At the LDA level, O₃Pb₂SSr₂ in #42 shows an effective mass of electrons of 0.32 m₀. At the PBE level, Hf₂O₁₆Si₄SnZr in #71 (ε_biax = -3.6% in the (001) plane) shows an effective mass of electrons of 0.63 m₀. According to PBE+D3(BJ), ISSb in #62 (ε_biax = +1% in the (001) plane) has an effective mass of electrons of 0.33 m₀. According to LDA, I₂MgO₆ in #4 (sheared by +6.75% between the [010] and [001] axes) (remark: doubtful: the k-points may have missed a band edge, or a crossing of bands) has an effective mass of electrons of 2.24 m₀. According to GLLB-SC, Ga6P5As in P-4m2 (-1% uniaxial strain along [100]) (remark: doubtful) has an effective mass of electrons of 0.43 m₀. According to LDA, tetragonal scheelite INaO₄ (ε_biax = +3% in the (001) plane, all other strains zero) has an effective mass of electrons of 0.54 m₀. According to SCAN, BaPbSi2O6 in Amm2 has an effective mass of electrons of 0.50 m₀. According to RPBE, Cl₆Cs₂PbSn in #83 has an effective mass of electrons of 0.29 m₀. At the PBEsol level, C₈SiSn in #1 (ordered, space group P1, 80% unlike pairs) shows an effective mass of electrons of 0.45 m₀. At the PBEsol level, In₂N₃Y in #71 (remark: doubtful: the gap is so narrow that the bands may be inverted) shows an effective mass of electrons of 0.07 m₀. At the PBE level, NbSbO5 in Cc shows an effective mass of electrons of 0.78 m₀. At the PBEsol level, Ag₂CdSe₄Si in #82 shows an effective mass of electrons of 0.10 m₀.